{"compound": "orthorhombic HfN5Sc4(010) surface", "space_group": "Immm, orthorhombic", "system": "6.7-Å-thick slab", "method": "DFT (PBEsol)", "theoretical band gap [eV]": 0.0}
{"compound": "trigonal ordered Ga0.875Al0.125Te0.25Se0.75", "space_group": "P3m1, trigonal", "system": "In-on-Ga substitution (InGa) (site 3 of 7), 1 out of 28", "method": "DFT (LDA)", "remark": "doubtful: it includes the strain energy of another functional's geometry", "substitution energy [eV]": 0.2}
{"compound": "tetragonal AuBi2La", "space_group": "P4/nmm, tetragonal", "method": "DFT (r2SCAN)", "lattice constant a [Å]": 4.690, "lattice constant c [Å]": 10.25}
{"compound": "trigonal Al6CuPt3(11-20) surface", "space_group": "P3m1, trigonal", "system": "8.4-Å-thick slab", "method": "DFT (LDA)", "remark": "doubtful: it includes the strain energy of another functional's geometry", "surface energy [J/m2]": 1.6}
{"compound": "orthorhombic ordered NbNiGe0.5Si0.5(110) surface", "space_group": "Pmc21, orthorhombic", "system": "9.8-Å-thick slab", "method": "HSE12s", "density of states within about 0.2 eV of the Fermi level [states/eV per atom]": 0.461}
{"compound": "orthorhombic Ir5PtSc6", "space_group": "Cmmm, orthorhombic", "method": "DFT (PBEsol)", "remark": "without LO-TO splitting", "highest zone-center phonon [cm-1]": 337}
{"compound": "orthorhombic HfSiW", "space_group": "Pnma, orthorhombic", "system": "Ti-on-Hf substitution (TiHf), 1 out of 8", "method": "DFT (r2SCAN)", "density of states within about 0.4 eV of the Fermi level [states/eV per atom]": 0.378}
{"compound": "orthorhombic BaBi5", "space_group": "Immm, orthorhombic", "method": "SevenNet-0 (machine-learned potential)", "remark": "doubtful: it relaxed to a cell whose proportions differ from the given one's by over 8%; without LO-TO splitting", "highest zone-center phonon [cm-1]": 78}
{"compound": "monoclinic Ga2HgSe2(010) surface", "space_group": "C2/m, monoclinic", "system": "5.6-Å-thick slab", "method": "DFT (PBEsol)", "surface energy [J/m2]": 0.5}
{"compound": "1T-PtS2", "system": "Ga-on-Pt substitution (GaPt), 1 out of 9", "method": "rVV10", "theoretical widest gap near the Fermi level [eV]": 0.308, "theoretical gap between filled and empty levels [eV]": 0.000, "measured": "undoped PtS2 (P-3m1): band gap 0.95 eV"}
{"compound": "cubic MgNi2Zr(110) surface", "space_group": "Fm-3m, cubic", "system": "8.7-Å-thick slab", "method": "DFT (LDA)", "density of states within about 0.2 eV of the Fermi level [states/eV per atom]": 0.718}
{"compound": "VNiGa", "space_group": "P63/mmc", "system": "neutral Ga vacancy, 36-atom cell", "method": "HISS", "density of states within about 0.4 eV of the Fermi level [states/eV per atom]": 0.434}
{"compound": "hexagonal Al6Sc2Y(10-10) surface", "space_group": "P6/mmm, hexagonal", "system": "13.4-Å-thick slab", "method": "HSE12s", "density of states within about 0.2 eV of the Fermi level [states/eV per atom]": 0.447}
{"compound": "hexagonal CoSiTi", "space_group": "P-62m, hexagonal", "system": "Fe-on-Co substitution (FeCo), 1 out of 9", "method": "optB88-vdW", "density of states within about 0.4 eV of the Fermi level [states/eV per atom]": 0.697}
{"compound": "Be2ZnCdSi4P8", "space_group": "C2", "method": "PET-OMat-S (machine-learned potential)", "formation energy [eV/atom]": -0.2}
{"compound": "RhNi2Te6", "space_group": "P-31m", "system": "(11-20) surface, 6.7 Å film", "method": "DFT (PBEsol)", "work function [eV]": 5.0}
{"compound": "B2 IrAl", "system": "substitutional Bi impurity at the Al site, 1 in 16", "method": "DFT (r2SCAN)", "substitution energy [eV]": 6.7}
{"compound": "t-HfO2(100) surface", "system": "3.6-Å-thick slab", "method": "DFT (r2SCAN)", "remark": "doubtful: the cells may differ in a second way, such as a distortion that only some of them made, so their differences needn't come from the stated change", "mean distance to the nearest neighbour [Å]": 1.977, "distance between the film's outermost nuclei [Å]": 1.870, "shortest distance between two atoms [Å]": 1.977}
{"compound": "hexagonal CuMgP(11-20) surface", "space_group": "P63mc, hexagonal", "system": "7.9-Å-thick slab", "method": "DFT (LDA)", "electron affinity [eV]": 3.9}
{"compound": "monoclinic LaO4Ta", "space_group": "P21/c, monoclinic", "system": "Sr-on-La substitution (SrLa), 1 out of 4", "method": "DFT (PBEsol)", "substitution energy [eV]": 3.9}
{"compound": "hexagonal ordered BaZnGe0.5Sn0.5", "space_group": "P-6m2, hexagonal", "method": "BEEF-vdW", "density of states within about 0.4 eV of the Fermi level [states/eV per atom]": 0.372}
{"compound": "rhombohedral CdO6SnZn3", "space_group": "R3m, rhombohedral", "method": "hybrid DFT (HSE06)", "theoretical widest gap near the Fermi level [eV]": 1.375, "theoretical gap between filled and empty levels [eV]": 1.375}
{"compound": "rhombohedral Sb2SnTe4", "space_group": "R-3m, rhombohedral", "system": "Cr-on-Sb substitution (CrSb), 1 out of 8", "method": "HISS", "theoretical widest gap near the Fermi level [eV]": 0.347, "theoretical gap between filled and empty levels [eV]": 0.347, "net spin moment of the cell [μB]": 3, "largest spin moment on one atom [μB]": 3.640}
{"compound": "trigonal Be8OSe7", "space_group": "P3m1, trigonal", "method": "DFT (PBEsol)", "bulk modulus [GPa]": 87}
{"compound": "A15 GeNb3", "space_group": "Pm-3n, cubic", "method": "DFT (PBEsol)", "density of states within about 0.4 eV of the Fermi level [states/eV per atom]": 1.102}
{"compound": "triclinic TaW", "space_group": "P-1, triclinic", "system": "neutral N in an interstitial position (N_i), 32-atom host supercell", "method": "r2SCAN+SOC", "density of states within about 0.4 eV of the Fermi level [states/eV per atom]": 0.583}
{"compound": "orthorhombic I2O4Pb3Te(010) surface", "space_group": "Amm2, orthorhombic", "system": "8.6-Å-thick slab", "method": "hybrid DFT (HSE06)", "ionization potential [eV]": 6.5}
{"compound": "hexagonal IrMn5(10-10) surface", "space_group": "P-62m, hexagonal", "system": "15.1-Å-thick slab", "method": "OFR2", "density of states within about 0.2 eV of the Fermi level [states/eV per atom]": 1.150}
{"compound": "tetragonal Ge2RhSiSr", "space_group": "I4mm, tetragonal", "system": "neutral Si-on-Ge antisite defect (SiGe), 25-atom host supercell", "method": "DFT (r2SCAN)", "mean outward shift of the defect site's first shell of neighbours [Å]": -0.056, "largest shift of a host atom [Å]": 0.062}
{"compound": "orthorhombic AuS2ScSeSn", "space_group": "Cmcm, orthorhombic", "system": "Br-on-Se substitution (BrSe), 1 out of 6", "method": "SevenNet-0 (machine-learned potential)", "substitution energy [eV]": -0.4}
{"compound": "monoclinic Fe4Mn4Ni2PdPt", "space_group": "Cm, monoclinic", "method": "DFT (PBEsol)", "remark": "doubtful", "magnetic moment [μB/atom]": 0.2}
{"compound": "orthorhombic CuMg5Rh6", "space_group": "Immm, orthorhombic", "method": "WC", "remark": "doubtful: it includes the strain energy of another functional's geometry", "formation energy [eV/atom]": -0.3}